DFT results

amorphous Ga-Zn oxide (Ga:Zn = 1:2), O atom (neighbours Ga at 1.86 Å (which has 4 O), Ga at 1.94 Å (5 O), Zn at 2.10 Å (4 O)), defect-free, quenched sample 6, 1 eV broadening, energy scale calibrated to ZnO's measured peak by r²SCAN with a full core hole (remark: such values missed their lab check; a learned potential made the glass) -> X-ray absorption onset E_onset at the O K edge (0.25 Mb criterion) 532.27 eV, spectral centroid Ec of the oxygen K-edge absorption in the range 528 to 548 eV 538.37 eV, position of the 1st of 2 absorption peaks at the O K edge 534.0 eV, O K-edge absorption peak energy (2nd of 2 peaks) 537.1 eV
amorphous oxide of In and Ga in the atomic ratio 1:5, O atom (neighbours Ga at 1.83 Å (which has 4 O), Ga at 1.90 Å (5 O), In at 2.11 Å (6 O)), defect-free, melt-quenched sample 5, broadened by 1 eV, energy scale aligned to the experimental peak of ZnO by LAK with a full core hole on r²SCAN geometries (remark: such values missed their lab check; a learned potential made the glass) -> X-ray absorption onset E_onset at the O K edge (0.25 Mb criterion) 532.43 eV, spectral centroid Ec of the oxygen K-edge absorption in the range 528 to 548 eV 539.03 eV, position of the 1st of 4 absorption peaks at the O K edge 533.8 eV, O K-edge absorption peak energy (2nd of 4 peaks) 537.8 eV, photon energy at the 3rd of 4 O K-edge absorption maxima 539.3 eV, O K-edge XANES peak energy (peak 4 of 4) 545.1 eV
a-InGaZnO4 at a low density of 4.75 g/cm³, O atom (neighbours Zn at 2.08 Å (which has 4 O), In at 2.08 Å (5 O), In at 2.12 Å (4 O), Ga at 2.12 Å (5 O)), defect-free, melt-quenched sample 6, broadened by 1 eV, energy scale aligned to the experimental peak of ZnO by LAK with a full core hole on r²SCAN geometries (remark: such values missed their lab check; a learned potential made the glass) -> X-ray absorption onset E_onset at the O K edge (0.25 Mb criterion) 531.39 eV, spectral centroid Ec of the oxygen K-edge absorption in the range 528 to 548 eV 538.41 eV, position of the 1st of 4 absorption peaks at the O K edge 535.3 eV, O K-edge absorption peak energy (2nd of 4 peaks) 537.8 eV, photon energy at the 3rd of 4 O K-edge absorption maxima 543.0 eV, O K-edge XANES peak energy (peak 4 of 4) 546.1 eV
amorphous oxide of In and Zn in the atomic ratio 1:2, O atom (neighbours Zn at 2.04 Å (which has 4 O), In at 2.06 Å (4 O), In at 2.13 Å (4 O); 1.87 Å from the defect) at an O vacancy (charge +2; the missing O was bonded to 4 In; nearest metals In at 2.1 Å, In at 2.2 Å, In at 2.4 Å, In at 2.8 Å and Zn at 3.0 Å), spectrum broadened by 1 eV, photon energies calibrated using the experimental ZnO peak by r²SCAN with half a core hole (remark: such values missed their lab check; a learned potential made the glass; includes a lasting rearrangement of the glass) -> X-ray absorption onset E_onset at the O K edge (0.25 Mb criterion) 530.88 eV, spectral centroid Ec of the oxygen K-edge absorption in the range 528 to 548 eV 538.32 eV, position of the 1st of 2 absorption peaks at the O K edge 532.4 eV, O K-edge absorption peak energy (2nd of 2 peaks) 537.3 eV
In-Ga-Zn oxide (amorphous, 1:4:1 metal atomic ratio), O atom (neighbours Ga at 1.82 Å (which has 4 O), Ga at 1.88 Å (5 O), Zn at 2.06 Å (5 O)), defect-free, melt-quenched sample 8, broadened by 1 eV, energy scale aligned to the experimental peak of ZnO by r²SCAN with half a core hole (remark: such values missed their lab check; a learned potential made the glass) -> X-ray absorption onset E_onset at the O K edge (0.25 Mb criterion) 532.42 eV, spectral centroid Ec of the oxygen K-edge absorption in the range 528 to 548 eV 539.21 eV, position of the 1st of 2 absorption peaks at the O K edge 535.1 eV, O K-edge absorption peak energy (2nd of 2 peaks) 538.3 eV
amorphous In-Ga oxide (In:Ga = 1:1), O atom (neighbours In at 2.01 Å (which has 5 O), In at 2.04 Å (5 O), In at 2.22 Å (6 O)), defect-free, quenched sample 7, 1 eV broadening, energy scale calibrated to ZnO's measured peak by LAK with a full core hole on r²SCAN geometries (remark: such values missed their lab check; a learned potential made the glass) -> X-ray absorption onset E_onset at the O K edge (0.25 Mb criterion) 530.77 eV, spectral centroid Ec of the oxygen K-edge absorption in the range 528 to 548 eV 538.52 eV, position of the 1st of 3 absorption peaks at the O K edge 532.4 eV, O K-edge absorption peak energy (2nd of 3 peaks) 538.6 eV, photon energy at the 3rd of 3 O K-edge absorption maxima 544.5 eV
amorphous In-Ga-Zn oxide (In:Ga:Zn = 2:1:3), O atom (neighbours Ga at 1.92 Å (which has 4 O), In at 2.19 Å (6 O), In at 2.21 Å (5 O), In at 2.43 Å (6 O); 2.69 Å from the defect) at an O vacancy (charge +2; the missing O was bonded to 3 In and 1 Zn; nearest metals In at 2.2 Å, Zn at 2.4 Å, In at 2.4 Å, In at 2.5 Å and Zn at 2.8 Å), 1 eV broadening, energy scale calibrated to ZnO's measured peak by r²SCAN with half a core hole (remark: such values missed their lab check; a learned potential made the glass) -> X-ray absorption onset E_onset at the O K edge (0.25 Mb criterion) 531.83 eV, spectral centroid Ec of the oxygen K-edge absorption in the range 528 to 548 eV 538.25 eV, position of the 1st of 2 absorption peaks at the O K edge 534.3 eV, O K-edge absorption peak energy (2nd of 2 peaks) 538.3 eV
amorphous oxide of In and Zn in the atomic ratio 5:1, O atom (neighbours In at 2.22 Å (which has 6 O), In at 2.22 Å (5 O), In at 2.25 Å (6 O), In at 2.29 Å (5 O); 2.43 Å from the defect) at an O vacancy (charge +2; the missing O was bonded to 3 In; nearest metals In at 2.3 Å, In at 2.4 Å, In at 2.4 Å, In at 3.2 Å and In at 3.5 Å), spectrum broadened by 1 eV, photon energies calibrated using the experimental ZnO peak by r²SCAN with half a core hole (remark: such values missed their lab check; a learned potential made the glass) -> X-ray absorption onset E_onset at the O K edge (0.25 Mb criterion) 531.08 eV, spectral centroid Ec of the oxygen K-edge absorption in the range 528 to 548 eV 538.22 eV, position of the 1st of 2 absorption peaks at the O K edge 533.0 eV, O K-edge absorption peak energy (2nd of 2 peaks) 540.4 eV
amorphous oxide of In and Zn in the atomic ratio 1:5, O atom (of a hydroxyl; neighbours Zn at 2.06 Å (which has 4 O), Zn at 2.07 Å (4 O), Zn at 2.09 Å (4 O); H at 0.970 Å; 0.97 Å from the defect) at interstitial H (charge +1; as a hydroxyl; nearest metals Zn at 2.4 Å, Zn at 2.5 Å, Zn at 2.5 Å, Zn at 2.6 Å and Zn at 2.7 Å), spectrum broadened by 1 eV, photon energies calibrated using the experimental ZnO peak by LAK with a full core hole on r²SCAN geometries (remark: such values missed their lab check; a learned potential made the glass; includes a lasting rearrangement of the glass) -> X-ray absorption onset E_onset at the O K edge (0.25 Mb criterion) 533.04 eV, spectral centroid Ec of the oxygen K-edge absorption in the range 528 to 548 eV 539.10 eV, position of the 1st of 2 absorption peaks at the O K edge 536.3 eV, O K-edge absorption peak energy (2nd of 2 peaks) 543.0 eV
amorphous In-Ga oxide (In:Ga = 3:1), O atom (neighbours Ga at 1.81 Å (which has 4 O), In at 2.09 Å (5 O), In at 2.13 Å (6 O)), defect-free, quenched sample 5, 1 eV broadening, energy scale calibrated to ZnO's measured peak by LAK with a full core hole on r²SCAN geometries (remark: such values missed their lab check; a learned potential made the glass) -> X-ray absorption onset E_onset at the O K edge (0.25 Mb criterion) 532.20 eV, spectral centroid Ec of the oxygen K-edge absorption in the range 528 to 548 eV 538.36 eV, position of the 1st of 3 absorption peaks at the O K edge 533.8 eV, O K-edge absorption peak energy (2nd of 3 peaks) 537.8 eV, photon energy at the 3rd of 3 O K-edge absorption maxima 540.6 eV
In-Ga-Zn oxide (amorphous, 1:2:1 metal atomic ratio), O atom (of those within 4 Å) whose 1s level changes most at an O vacancy (charge +2) by r²SCAN with a full core hole (remark: such values missed their lab check; a learned potential made the glass; some sites aren't minima in HSE06; some sites include a lasting rearrangement of the glass) -> site-averaged O K-edge XANES onset energy (34 sites, 0.25 Mb cross-section criterion, 1 eV broadening, energy scale aligned with the measured ZnO peak) 532.09 eV, minimum O K-edge absorption onset over 34 sites (cross-section threshold 0.25 Mb, 1 eV broadening, calibrated to the measured ZnO peak) 530.47 eV, highest O K-edge XAS onset energy among 34 sites (at a cross section of 0.25 Mb, broadened by 1 eV, aligned to the experimental ZnO peak) 533.23 eV, O K-edge NEXAFS onset scatter (1σ, N = 34 sites) 0.52 eV, O K-edge absorption onset averaged over the 6 sites bonded to 2 Ga and 1 Zn (0.25 Mb threshold, 1 eV broadening, calibrated to the measured ZnO peak) 532.46 eV, O K-edge absorption onset averaged over the 3 sites bonded to 2 Ga and 2 Zn (0.25 Mb threshold, 1 eV broadening, calibrated to the measured ZnO peak) 532.45 eV
amorphous oxide of In and Zn in the atomic ratio 1:3, mean spectrum of 56 random O atoms, free of defects, 1 eV spectral broadening, measured ZnO peak used as the energy calibration standard by r²SCAN with a full core hole (remark: such values missed their lab check; a learned potential made the glass) -> X-ray absorption onset E_onset at the O K edge (0.25 Mb criterion) 531.83 eV, spectral centroid Ec of the oxygen K-edge absorption in the range 528 to 548 eV 538.48 eV, O K-edge NEXAFS peak energy (sole peak) 534.4 eV